DFT results

* Al2SbP [I-42d]: r2SCAN+rVV10 modulus of elasticity in shear 41 GPa, elastic modulus (E) 103 GPa
* AgAsS<sub>2</sub> [P-1]: GGA-PBEsol modulus of elasticity in shear 11 GPa, elastic modulus (E) 29 GPa
* Ta3Se4 [P63/m]: r2SCAN meta-GGA modulus of elasticity in shear 50 GPa, elastic modulus (E) 126 GPa
* Hf<sub>4</sub>Sb<sub>2</sub>Te<sub>3</sub>S<sub>8</sub> [P3]: r2SCAN+rVV10 modulus of elasticity in shear 12 GPa, elastic modulus (E) 29 GPa
* Cd<sub>6</sub>Te<sub>5</sub>S [Cm]: r2SCAN+rVV10 modulus of elasticity in shear 14 GPa, elastic modulus (E) 38 GPa
* Co<sub>3</sub>Ni<sub>2</sub>Pt [C2/m]: r2SCAN meta-GGA modulus of elasticity in shear 91 GPa, elastic modulus (E) 240 GPa
* Ni<sub>5</sub>Ge<sub>2</sub>Bi [P6<sub>3</sub>/mmc]: r2SCAN+rVV10 modulus of elasticity in shear 50 GPa, elastic modulus (E) 135 GPa
* Rb<sub>2</sub>CuTaSe<sub>4</sub> [Fddd]: r2SCAN+rVV10 modulus of elasticity in shear 8 GPa, elastic modulus (E) 21 GPa
* Cs5LaBi4Te10 [Cmcm]: r2SCAN+rVV10 modulus of elasticity in shear 15 GPa, elastic modulus (E) 38 GPa
* ZrAsP [C2/m]: r2SCAN meta-GGA modulus of elasticity in shear 56 GPa, elastic modulus (E) 140 GPa
* Ba<sub>24</sub>LaO<sub>25</sub> [I4/m]: r2SCAN meta-GGA modulus of elasticity in shear 37 GPa, elastic modulus (E) 95 GPa
* SrSb(HTeO<sub>6</sub>)(OH)F [P2<sub>1</sub>/c]: r2SCAN meta-GGA modulus of elasticity in shear 27 GPa, elastic modulus (E) 70 GPa